Computed values

When SiH3SiH2 adsorbed on Mo(110) precovered with 5.3 Br per nm² (1.12 nm² cell) is calculated with rev-vdW-DF2 (remark: the layer rearranges into a higher form than its reference, and a lower one may exist; an adsorbed state may be short-lived), the shortest Si-Mo distance (adsorbate Si, surface Mo) is 2.53 Å, the shortest H-Mo distance (adsorbate H, surface Mo) is 1.87 Å, the r_max(Si–H), adsorbate-internal bonds is 1.70 Å and the d(Si–Si) in the adsorbate is 2.35 Å.